DFT results

[HSE06] orthorhombic HfPtSi (#62), arsenic at the silicon position (AsSi), 1 out of 8: theoretical gap between filled and empty levels = 0.000 eV
[PBEsol] beta-bismuth ferrite (#62), (100) face, 8.3-Å-thick slab (remark: not the ground state; doubtful): work function = 4.42 eV [experiment: BiFeO3 (R3c): work function = 4.8 eV]
[r2SCAN] cubic SrIn5 (#216), cadmium at the indium position (CdIn) (6-fold site), 1 out of 20 (remark: doubtful): substitution energy = -0.01 eV
[HSE06] tetragonal MnNi2 (#141): density of states within about 0.4 eV of the Fermi level = 0.356 states/eV per atom, spin polarisation near the Fermi level = -50.28 %, largest spin moment on one atom = 3.849 μB
[HISS] magnesium metasilicate post-perovskite, (110) face, 5.2-Å-thick slab: theoretical band gap = 6.44 eV [experiment: bulk MgSiO3 (enstatite, Pbca): band gap = 8.8 eV (300 K, normal-incidence specular reflectance)]
[HSE06] rhombohedral Pb2MgN6Ge6O6 (#148): theoretical band gap = 4.14 eV
[PBEsol] CeAgPb (P63mc): density of states within about 0.2 eV of the Fermi level = 2.477 states/eV per atom, spin polarisation near the Fermi level = 94.61 %, largest spin moment on one atom = 0.893 μB
[HSE06] Sc3Ru2Au (P4/mmm), neutral C interstitial, 24-atom cell, from the pure elements (remark: doubtful: it includes the strain energy of another functional's geometry): defect formation energy = 0.64 eV
[MS-PBEl] hexagonal Mg3PdAl3Ge2 (#189), (10-10) face, 5.8-Å-thick slab (remark: doubtful: it includes the strain energy of another functional's geometry): surface energy = 0.99 J/m²
[r2SCAN] hexagonal CaMg6Zn6 (#191), neutral magnesium monovacancy (VMg) (12-fold site), 39 atoms/cell: density of states within about 0.4 eV of the Fermi level = 0.330 states/eV per atom
[PBEsol] monoclinic BaLaCuS3 (#11): volume = 25.3 Å³ per atom
[HSE06] Ga3NPAs (Imm2): theoretical smallest direct gap = 0.580 eV
[r2SCAN] trigonal Mg2In7 (#162), (10-10) face, 10.3-Å-thick slab: mean distance to the nearest neighbour = 3.042 Å, distance between the film's outermost nuclei = 8.518 Å, shortest distance between two atoms = 2.960 Å
[LDA] tetragonal BaAl2S4 (barium thioaluminate) (#125), (100) face, 15.3-Å-thick slab: theoretical smallest direct gap = 3.259 eV [experiment: bulk BaAl2S4 (cubic, Pa-3): band gap = 4.1 eV]
[BLYP] orthorhombic TaPt2Ni (#59), (100) face, 6.6-Å-thick slab: theoretical band gap = 0.00 eV
[EV93] Pr2NBi (P4/nmm), (100) surface, 4.6 Å film: net moment = 1.00 μB per atom
[HSE12s] Ta3Co4Ge2Si2 (Immm): density of states within about 0.4 eV of the Fermi level = 0.313 states/eV per atom
[SevenNet-l3i5 (machine-learned potential)] trigonal Ba3Ti2InO9 (#164), neutral titanium interstitial (Ti_i), 30 atoms per supercell, pure elements as reference: defect formation energy = -2.62 eV
[MACE-MPA-0+D3(BJ) (machine-learned potential)] orthorhombic Cd5S3SeTe (#44): lowest optical phonon at the zone centre (negative if imaginary) = 24.87 cm⁻¹
[r2SCAN] monoclinic YSc4 (#12): lattice constant a = 10.54 Å, lattice constant b = 4.779 Å, lattice constant c = 7.456 Å
[PET-MAD-S 1.6 (machine-learned potential)] monoclinic Pd8Au2Te (#12), (100) face, 20.6-Å-thick slab: surface energy = 1.56 J/m²
[HSE06] CsRbLi2Br4 (Amm2), Se substituting for Br (site 2 of 3), 1 in 16: theoretical widest gap near the Fermi level = 2.853 eV, theoretical gap between filled and empty levels = 1.778 eV, net spin moment of the cell = 1 μB, largest spin moment on one atom = 0.631 μB
[r2SCAN] corundum-type indium oxide, lithium at the indium position (LiIn), 25% Li substitution: net spin moment of the cell = 2 μB, largest spin moment on one atom = 0.409 μB
[PBEsol] trigonal CoSi4 (#152), tin at the silicon position (SnSi) (site 2 of 3), 1 out of 24: substitution energy = 0.84 eV